Calculated properties

[PET-MAD-S 1.6 (machine-learned potential)] Pb7GaSn (P312): incompressibility = 44 GPa
[DFT-PBEsol] orthorhombic AuPd4 (Immm): incompressibility = 198 GPa
[DFT-PBEsol] tetragonal ordered MgSe0.8Te0.2 (I-4m2): incompressibility = 45 GPa
[PET-OMAD-S (machine-learned potential)] trigonal ZrTaCSn (P-3m1): incompressibility = 147 GPa
[hybrid DFT (HSE06)] cubic ZnCoZrSc (F-43m): incompressibility = 122 GPa
[DFT-PBEsol] tetragonal PtRh2V3 (P4/mmm): incompressibility = 262 GPa
[MACE-MPA-0 (machine-learned potential)] monoclinic Nb8BC3 (C2/m): incompressibility = 237 GPa
[DFT-PBEsol] hexagonal Ni2Fe (P-62m): incompressibility = 217 GPa